First-principles data

α-cristobalite SiO2(101) with 4.9 single silanols per nm², C atom (in C16H41N4Nb; bonded to 2 H, N and C; C-N 1.50 Å, C-C 1.51 Å) of reacted Nb(NtBu)(NEt2)3 (turned into C16H41N4Nb (with H2 from the slab, on O)), coverage 0.61 per nm²
functional: PBEsol ΔSCF on r²SCAN+rVV10 geometries
remark: not checked against measurements; other products may be lower
core-level C 1s binding-energy shift (relative to C bonded to 2 H, N and C in gaseous Nb(NtBu)(NEt2)3): -0.10 eV